Ge–Si bond cleavage in GeH2(OH)-SiH3 (a cluster model of SiGe) by aqueous F⁻ in the presence of NH4⁺, reactants plus 3 explicit H2O, preformed etchant complex conc. 1 M, associative mechanism
functional: ωB97M-V/SMD//B3LYP-D4
remark: this method missed its lab check; no saddle was found, so a constrained structure stands in for it
electronic energy of transition state 1 (germanium–fluorine bond formation) referenced to the infinitely separated reactants: -11.1 kJ mol⁻¹
E_el(TS2, Ge–Si cleavage) − E_el(separated reactants): 85.1 kJ mol⁻¹

hydrolytic P–O bond scission of PH(O)(OCH2CH3)-OCH2CH3 by H3O⁺ in aqueous acid, 3 additional explicit H₂O, etchant at 1 mol L⁻¹, associative reaction path
functional: ωB97M-V/SMD//B3LYP-D4
remark: this method missed its lab check; probably too high, as the hydronium must stay beside the bond
electronic energy of the first transition structure (P–O formation accompanied by 2 H transfers) measured from the reactants at infinite separation: 43.2 kJ mol⁻¹
E_elec of the P–O cleavage/H-transfer transition state TS3 relative to the sum of the isolated reactant energies: 28.1 kJ mol⁻¹

reaction of the HF2⁻ anion with SiF3–NHCH3 (model compound for SiCN) that cleaves the Si–N linkage in water, 3 additional explicit H₂O, etchant at 1 mol L⁻¹, associative reaction path
functional: ωB97M-V/SMD//B3LYP-D4
remark: this method missed its lab check; no saddle was found, so a constrained structure stands in for it
electronic energy of transition state 1 (silicon–fluorine bond formation) referenced to the infinitely separated reactants: -28.6 kJ mol⁻¹

the aqueous cleavage of the In-As bond of InCl2(H2O)-AsH2 (a cluster model of InAs) by acid hydrolysis with H3O⁺, 3 further explicit waters, etchant at 1 mol/L, hydrolysis
functional: ωB97M-V/SMD//B3LYP-D4
remark: this method missed its lab check; includes the metal's uptake of water; the metal may hold too few waters
electronic energy of the first transition state relative to the separated reactants (2 H transfers): 13.9 kJ/mol

the aqueous cleavage of the B-N bond of B(OH)2-NHBH2 (a cluster model of boron nitride) by water, 3 further explicit waters, in pure water, associative path
functional: ωB97M-V/SMD//B3LYP-D4
remark: this method missed its lab check
electronic energy of transition state 1 (boron–oxygen bond formation) referenced to the infinitely separated reactants: 3.0 kJ mol⁻¹
second-step (3 H transfers) transition-state electronic energy relative to the reactants at infinite separation: 64.4 kJ mol⁻¹
E_elec rel. to isolated reactants (2nd intermediate, adduct): 19.9 kJ mol⁻¹
TS3 electronic energy (B-N bond breaks, vs. free reactants): 24.8 kJ mol⁻¹

H2SO4-assisted SiF3-NHSiH3 + H2O reaction (aqueous Si–N cleavage, silicon nitride cluster model), reactants plus 3 explicit H2O, preformed etchant complex conc. 1 M, associative mechanism
functional: ωB97M-V/SMD//B3LYP-D4
remark: this method missed its lab check; no saddle was found, so a constrained structure stands in for it
E_el(TS1) − E_el(separated reactants) for Si–O bond formation with H transfer: -27.4 kJ mol⁻¹
electronic energy of the fifth transition state (Si–N bond breaking) relative to the isolated reactants: -38.3 kJ mol⁻¹

aqueous Si-C bond breaking by two HF etchant molecules in the Si(OH)F2-CH3 cluster model of low-k carbon-doped oxide, reactants plus 3 explicit H2O, preformed etchant complex conc. 1 M, associative mechanism
functional: ωB97M-V/SMD//B3LYP-D4
remark: this method missed its lab check; a structure keeps a stray imaginary mode
electronic energy of the first transition state relative to the separated reactants (2 Si-F bonds form and 3 H transfers): 72.0 kJ/mol

aqueous reaction SiF3-N(SiH3)2 + OH⁻ (Si–N scission, SiN_x cluster model), 1 further explicit water, etchant at 1 mol/L, associative path
functional: ωB97M-V/SMD//B3LYP-D4
remark: this method missed its lab check; no saddle was found, so a constrained structure stands in for it; with so few waters the separated reactants lie too high, so the etchant seems too reactive
E_el(TS1) − E_el(separated reactants) for Si–O bond formation with H transfer: -17.9 kJ mol⁻¹

Si-Br scission by HF2⁻ (aq., Si(SiH3)3-Br cluster for post-halogen-etch Si), 3 additional explicit H₂O, etchant at 1 mol L⁻¹, associative reaction path
functional: ωB97M-V/SMD//B3LYP-D4
remark: this method missed its lab check; no saddle was found, so a constrained structure stands in for it
electronic energy of transition state 1 (silicon–fluorine bond formation) referenced to the infinitely separated reactants: -41.4 kJ mol⁻¹
E_el(TS2, Si–Br cleavage) − E_el(separated reactants): -84.9 kJ mol⁻¹

aqueous cleavage of the In-O bond of [In(OH)3-OSi(OH)3]⁻ (a cluster model of a silicate of In) by H2O2 (keeping its O-O bond), explicit solvation by 3 further H2O, 1 mol dm⁻³ etchant, mechanism in which the metal first coordinates the new ligand
functional: ωB97M-V/SMD//B3LYP-D4
remark: this method missed its lab check; includes the metal's uptake of water; the metal may hold too few waters; forms with a further bridge, which can be much lower, were left out
electronic energy of transition state 1 (indium–oxygen bond formation) referenced to the infinitely separated reactants: -73.8 kJ mol⁻¹
second-intermediate electronic energy (bond not yet cleaved, incoming non-water group coordinated to the metal, zero at infinitely separated reactants): -60.8 kJ mol⁻¹

Si–Si oxidation by HO2⁻(aq) in silicon modeled as the Si(SiH3)(OH)2-SiH3 cluster, 1 extra explicit H2O, 1 M etchant, multistep oxidation
functional: ωB97M-V/SMD//B3LYP-D4
remark: this method missed its lab check; no saddle was found, so a constrained structure stands in for it; with so few waters the separated reactants lie too high, so the etchant seems too reactive
electronic energy of transition state 1 (silicon–oxygen bond formation) referenced to the infinitely separated reactants: -47.2 kJ mol⁻¹

aqueous oxidation of the Si-Si bond of SiF3-SiH2PH2 (a cluster model of phosphorus-doped silicon) by HO2⁻, extra explicit H2O: 3, etchant: 1 mol/L, reaction type: multistep oxidation
functional: ωB97M-V/SMD//B3LYP-D4
remark: this method missed its lab check; no saddle was found, so a constrained structure stands in for it
electronic energy of transition state 1 (silicon–oxygen bond formation) referenced to the infinitely separated reactants: -27.8 kJ mol⁻¹